Compound & Symmetry & Case & Functional & Remark & Result \\
\hline
trigonal Bi₃O₉RuSc₂ & #164 & - & HSE & - & theoretical energy band gap 0.00 eV \\
tetragonal Cu₃NbS₄ & #121 & at the lattice parameters of Cu₃NbSe₄ & PET-OMAD-S (machine-learned potential) & - & C44 27.91 GPa; Poisson's ratio from the Hill-averaged bulk and shear moduli 0.234; longitudinal wave speed cL in a polycrystal 4.125 km s⁻¹; transverse sound velocity vt of the polycrystalline aggregate 2.430 km s⁻¹; θD from elastic constants 290.0 K \\
tetragonal Ge₄Ni₂VZr & #99 & at the lattice parameters of ZrTiNi₂Ge₄ & r²SCAN & - & N(E) within ~0.2 eV of EF 0.527 states/eV per atom; spin polarization around the Fermi energy -25.77 %; maximum local spin moment 1.181 μ_B \\
C40 Si₂Ta & - & - & LDA (VWN) & - & N(E) within ~0.2 eV of EF 0.357 states/eV per atom \\
orthorhombic Sc₃Zn₅ & #65 & - & PET-OMAD-S (machine-learned potential) & - & bulk modulus 78 GPa \\
Hg2GeSiAs4 & P1 & - & HSE & - & theoretical energy band gap 0.00 eV \\
cubic FeMnTi₂ & #221 & - & HISS & doubtful: it includes the strain energy of another functional's geometry & total-energy difference E − E(ordered Fm3̄m) -79.43 meV per atom \\
Sn3CuAg2 & R-3c & - & GGA-PBEsol & - & heat of formation 0.00 eV/atom \\